| crystal | symmetry | system | theory | remark | E_seg per Pt atom (bulk → relaxed cleavage surface, negative values weaken cohesion) [eV] | relative change in relaxed cleavage energy compared with the pristine crystal [%] |
|---|---|---|---|---|---|---|
| Ru | P63/mmc | cleavage fracture on a (0001) plane decorated with Pt_Ru substitutional defects, platinum sheet concentration 3.95/nm², equivalent to 1 in every 4 primitive planar cells, neutral supercell, split at an interlayer distance of 2.13 Å | r²SCAN | this method missed its lab check | -0.82 | -9.0 |